DFT results

* Al4 Ni1 Zn1 (I4/mcm): r2SCAN volume 15.0 Å³/atom
* CaSO4·2H2O (C2/c): r²SCAN+rVV10 magnetic moment 0.00 μB/atom
* Fe15 Pt1 (Pm-3m): r2SCAN density 8.94 g/cm³, energy above competing phases -3 meV/atom, cohesive energy 4.80 eV/atom, states at Fermi level 0.65 per eV per atom
* aluminum arsenide (AlAs): the RPA on a second structure type (on r²SCAN's orbitals) relative energy of the rock-salt form by the RPA 355 meV per atom
* Al1 H6 K2 Li1 (R-3m): HSE06 calculated least direct gap 4.05 eV
* Bi1 Gd3 O3 (C2/m): HSE06 calculated band gap 0.82 eV
* Si2 Ti3 (111) surface (P4/mbm): r2SCAN surface energy 2.26 J/m2
* Co1 Ru7 (P-6m2), spin-unpolarized: r2SCAN shear modulus 181 GPa, Young's modulus 459 GPa